Compound & Symmetry & System & Functional & Remark & Result \\
\hline
Ag4 Al2 Ca1 & I4/mmm, #139 & - & DFT (r2SCAN) & - & volume 18.5 Å³ per atom \\
Co1 Fe1 Si1 (11$\bar{2}$0) & P$\bar{3}$m1, #164 & - & DFT (r2SCAN) & - & work function 4.76 eV \\
Bi1 La1 Se1 & P4/nmm, #129 & - & r2SCAN+rVV10 & - & density 8.07 g/cm³; energy above competing phases -73 meV/atom; cohesive energy 4.84 eV/atom; states at Fermi level 0.06 per eV per atom \\
Cd1 Ga6 Te10 & C2, #5 & - & r2SCAN+rVV10 & - & bulk modulus 32 GPa \\
Al2 Fe3 Mn1 (131) & Cmmm, #65 & - & DFT (r2SCAN) & - & work function 4.58 eV \\
As2 S1 Sc3 & P$\bar{3}$m1, #164 & - & DFT (r2SCAN) & - & elongation of the equilibrium shape 1; flatness of the equilibrium shape 1; share of the equilibrium shape on its main form of face 99 %; mean surface energy of the equilibrium shape 0.692 J/m²; formation energy of a 5 nm particle -1.659 eV per atom; sphericity of the equilibrium shape 0.81 \\
Al2 Mn3 Th1 (110) & Cmmm, #65 & - & DFT (r2SCAN) & on the Mn side of (110), next to Al, Mn and Th & energy of N2's fragments side by side in r2SCAN -3.52 eV \\
HfTi2N & Cmmm & (110) surface & DFT (r2SCAN) & - & surface energy 2.54 J/m² \\
Ba3 Pd1 Sb2 (101) & Pnma, #62 & - & r2SCAN+rVV10 & - & work function 2.20 eV \\
Au1 I1 K2 & P2$_{1}$/m, #11 & - & hybrid DFT (HSE06) & - & theoretical band gap 1.46 eV \\
La1 O1 Se2 Te1 & P4/nmm, #129 & - & r2SCAN+rVV10 & - & net magnetic moment 0.00 μB per atom \\
Ca2 Ir1 O6 Rh1 & C2/m, #12 & - & DFT (r2SCAN) & the crystal is unstable & energy to give off O2 2.04 eV per molecule \\
Cu2 O1 Sc6 & P2$_{1}$/c, #14 & - & DFT (r2SCAN) & - & formation energy -0.87 eV per atom \\
Bi1 N1 Zr3 (130) & Cmcm, #63 & - & DFT (r2SCAN) & - & work function 3.71 eV \\
Ge1 N2 Y3 (20$\bar{2}$1) & P6$_{3}$/mmc, #194 & - & r2SCAN+rVV10 & - & surface energy 1.46 J/m² \\
La1 O4 Sr1 & Cm, #8 & - & r2SCAN+rVV10 & - & density 4.94 g/cm³; energy above competing phases 103 meV/atom; cohesive energy 5.51 eV/atom \\